formula, space group, case, method, result
V2Pd3Au, Cm, -, DFT-r2SCAN, cell volume per atom 14.9 Å3/atom
Mg5Co2Ni6Zn3, R-3m, -, DFT-r2SCAN, calculated density 6.39 g/cm^3; formation energy with respect to competing phases 132 meV atom⁻¹; cohesive energy per atom 3.21 eV/atom; density of states at the Fermi level 0.25 per eV per atom
hafnium carbonate (Hf(CO3)2), P21/c, -, r²SCAN+rVV10, cell volume per atom 12.2 Å3/atom
Ba3SrHf2Re2O12, Pn-3m, -, DFT-r2SCAN, cell volume per atom 13.7 Å3/atom
MgFeCu2, I-4m2, -, DFT-r2SCAN, cell volume per atom 13.3 Å3/atom
LuMn4Si3, Cmcm, element: N, the filling of voids (a learned potential's choice of filling), nitrogen atoms accommodated per host formula unit 1
MnSc2AlO6, P-6m2, -, r²SCAN+U, spin-spiral energy gain over the lowest collinear state 9.5 meV per magnetic atom; turn angle per unit length of the magnetic spiral 744 ° per nm; real-space periodicity of the spiral magnetic order 5 Å; departure from collinearity between the closest mutually rotated neighbouring moments in the spiral 60 deg
TiTa2AgZnSn2Ge, P4/nmm, -, DFT-r2SCAN, cell volume per atom 18.4 Å3/atom